Simulation summary

Calculations on zirconium incorporated on the niobium sublattice (Zr_Nb) in half-Heusler niobium iron antimonide (1 in 8) with DFT-r2SCAN (remark: doubtful: the moment doesn't fit the electron count, so bands are partly filled on this k-mesh) yield a cell spin magnetic moment of 0.782 Bohr magnetons and a largest single-site spin moment (m_max) of 0.269 Bohr magnetons.
Calculations on the (10-10) surface of wurtzite AlSb in P63mc (3.8 Å film) with DFT-PBEsol yield an electron affinity of 3.42 eV. As measured, AlSb (zincblende, F-43m) has an electron affinity of 3.65 eV.
With HSE06@PBE, we obtain for GaInO3(0001) in No. 148 (9.4 Å film) a VBM depth below vacuum of 7.68 eV.
Calculations on ZrTiLi2 in Imma with DFT-PBEsol yield a density of 3.247 g cm⁻³, a mean NN distance of 2.886 Å, a lattice parameter along the a axis of 4.127 Å, a b lattice parameter of 4.173 Å, a c-axis lattice parameter of 18.17 Å and an average distance between Zr and its 12 nearest neighbours of 3.006 Å.
With r2SCAN+rVV10, we obtain for indium incorporated on the lithium sublattice (In_Li) in GaLiMg2 in No. 225 (1 in 8) (remark: doubtful: it includes the strain energy of another functional's geometry) a substitution energy E_sub of 0.81 eV.
Calculations on a neutral hydrogen interstitial (H_i) in GeHfO8Sn2 in No. 35 (24-atom cell, from the pure elements) with SevenNet-0 (machine-learned potential) yield a formation energy E_f of 0.54 eV.
Calculations on Ge6PbSi4Sn(0 1 0) in No. 8 (6.1 Å film) with DFT-r2SCAN yield a WF of 4.92 eV.
Calculations on a neutral sulfur-site vacancy (V_S) in thenardite (disodium sulfate) in No. 70 (28-atom cell, from the pure elements) with MACE-MPA-0+D3(BJ) (machine-learned potential) yield a formation energy E_f of 14.76 eV.
With rSCAN, we obtain for phosphorus incorporated on the carbon sublattice (P_C) (next to 1 Nb and 5 Ta) in ordered Ta0.75Nb0.25C in No. 65 (1 in 16) a density of states N(E) averaged over approximately EF ± 0.4 eV of 0.311 states/eV per atom.
Calculations on bismuth incorporated on the molybdenum sublattice (Bi_Mo) (site 2 of 2) in delta-molybdenum mononitride in No. 186 (1 in 16) with DFT-PBEsol yield a lattice parameter along the a axis of 5.749 Å, a c-axis lattice parameter of 5.707 Å, an average of the 6 shortest interatomic distances from the doping site of 2.392 Å and a relative change in mean atomic volume of 3.862 %.
With DFT-PBE, we obtain for a (110)-cut slab of disodium selenide (Na2Se) (about 10 Å thick) an electron affinity of 2.59 eV.
With PBEsol+D3(BJ), we obtain for the (11-20) surface of wurtzite CdSe in P63mc (6.4 Å film) a VBM depth below vacuum of 5.89 eV. In the lab, CdSe (wurtzite, P63mc) shows an ionisation energy of 6.5 eV.
With HSE03, we obtain for hexagonal-diamond germanium(10-10) in No. 194 (13.8 Å film, hydrogen-capped) an electron affinity of 3.50 eV.
With DFT (LDA), we obtain for ordered Sn0.25Ge0.75 in No. 160 (remark: doubtful: it includes the strain energy of another functional's geometry) a formation enthalpy of 0.06 eV atom⁻¹.
With DFT-PBEsol, we obtain for zinc blende copper monochloride(1 1 0) in No. 216 (13.1 Å film) a VBM depth below vacuum of 5.28 eV.
With DFT-PBEsol, we obtain for W substituting for Ta in TaNbP2 in Imm2 (1 in 9) a substitution energy E_sub of 0.94 eV.
With DFT-PBE, we obtain for Ga2Al3As4Sb in R3m a formation enthalpy of -0.36 eV atom⁻¹.
With DFT-r2SCAN, we obtain for ferroelectric orthorhombic zirconium(IV) oxide(1 0 0) (8.0 Å film) (remark: doubtful: the cells may differ in a second way, such as a distortion that only some of them made, so their differences needn't come from the stated change) an electron affinity of 3.32 eV. When ZrO2 (phase not stated) is measured, the electron affinity is 2.5 eV.
Calculations on cadmium incorporated on the scandium sublattice (Cd_Sc) in GaN3ScY in No. 156 (1 in 4) with r2SCAN+rVV10 yield a substitution energy E_sub of 6.45 eV.
With optB86b-vdW, we obtain for ordered Ti0.6Zr0.4N in No. 12 (remark: doubtful: it includes the strain energy of another functional's geometry) a formation enthalpy of -1.92 eV atom⁻¹.
With HSE06@PBE, we obtain for a (010)-cut slab of Al2As3Ga (about 12 Å thick ({110} on the underlying cubic axes)) a computed E_gap of 1.70 eV.
With DFT-r2SCAN, we obtain for a neutral silicon-site vacancy (V_Si) (next to 1 Si and 3 Sn) in ordered Sn0.25Si0.75 in No. 156 (36-atom cell, Si-rich) (remark: doubtful) a formation energy E_f of 1.16 eV.
With DFT (LDA), we obtain for the (110) surface of chalcopyrite MgSiAs2 in I-42d (10.5 Å film) a VBM depth below vacuum of 5.37 eV.
Calculations on CaMnSn(1 0 0) in No. 129 (8.9 Å film) with DFT-PBEsol (remark: not the ground state) yield a density of states N(E) averaged over approximately EF ± 0.2 eV of 0.854 states/eV per atom, a spin polarisation near the Fermi level of -37.38 % and a largest single-site spin moment (m_max) of 3.287 Bohr magnetons.
With DFT-PBEsol, we obtain for aluminum incorporated on the cobalt sublattice (Al_Co) (site 1 of 4) in Co8NbTa2Ti in No. 156 (12.5% Al) a lattice parameter along the a axis of 4.755 Å, a c-axis lattice parameter of 7.588 Å, an average of the 6 shortest interatomic distances from the doping site of 2.371 Å and a relative change in mean atomic volume of 2.603 %.
With DFT-PBEsol, we obtain for Fe9In2GeC3 in P-3m1 a density of states N(E) averaged over approximately EF ± 0.4 eV of 1.044 states/eV per atom, a spin polarisation near the Fermi level of -34.11 %, a largest single-site spin moment (m_max) of 1.173 Bohr magnetons and an excess enthalpy over a mechanical mixture of Pm-3m Fe3InC and Pm-3m Fe3GeC of 3.893 meV per atom.
Calculations on the (100) surface of orthorhombic TiNiSi in Pnma (9.2 Å film) with DFT-PBE yield a surface energy per unit area of 2.66 J/m2.
With PBE+D3(BJ), we obtain for tantalum incorporated on the niobium sublattice (Ta_Nb) (site 1 of 2) in MoNb2S8W in No. 156 (25% Ta) (remark: doubtful) a density of states N(E) averaged over approximately EF ± 0.4 eV of 0.343 states/eV per atom.
Calculations on a neutral gallium-site vacancy (V_Ga) (site 3 of 4) in ordered GaAs0.25Sb0.75 in No. 160 (32-atom cell) with DFT-PBEsol yield a density of states N(E) averaged over approximately EF ± 0.4 eV of 0.235 states/eV per atom.
With DFT-PBE, we obtain for CuIn4Li(1 0 0) in No. 97 (13.5 Å film) a computed E_gap of 0.00 eV.
Calculations on Cd2SeTe in P3m1 with HSE06@PBE yield a computed largest spacing between adjacent energy levels near the Fermi level of 0.799 eV and a computed energy gap between occupied and unoccupied states of 0.799 eV.
Calculations on aluminum incorporated on the zinc sublattice (Al_Zn) in AsGePZn in No. 160 (1 in 7) with DFT-PBE yield a lattice parameter along the a axis of 4.013 Å, a c-axis lattice parameter of 19.27 Å, an average of the 4 shortest interatomic distances from the doping site of 2.428 Å and a relative change in mean atomic volume of 0.523 %.